Within r2SCAN, an O atom (bonded to 1 In, 1 Ga and 1 Zn; to 1 In and 2 Ga without the defect; 1.50 Å from the defect) at interstitial H (charge -1; as a hydroxyl; nearest metals Ga at 2.2 Å, Ga at 2.5 Å, Ga at 2.7 Å, Zn at 2.8 Å and In at 3.0 Å) in amorphous InGaZnO4 (remark: not checked against measurements; a learned potential made the glass; metals trap two of the electrons, and in HSE06 such forms are almost never as stable as charge +1; includes a lasting rearrangement of the glass; without the cell's charged background, about 0.2 eV higher per unit of positive charge; with the core hole its sign may differ) is found to have an initial-state contribution to the O 1s binding energy shift from the average over O atoms in the defect-free film of -0.84 eV and an initial-state contribution to the O 1s binding energy shift, referenced to the same atom with no defect present of -0.68 eV.
A surface O atom (bonded to Si, and to W of the adsorbate; 0.4 Å below the adsorbate-free surface's top heavy atom) beside the adsorbed product of the step O-H* + W(NtBu)2(NMe2)2 → O-W(NtBu)2(NMe2)* + HNMe2 on α-cristobalite SiO2(101) with 4.9 single silanols per nm² (coverage 0.61 per nm²) was studied in r2SCAN on r2SCAN+rVV10 geometries (remark: the product may have lower forms), where its ground-state QTAIM charge of O equals -1.44 e and its net Bader charge of the core-ionized oxygen atom, core-hole charge included equals -0.84 e.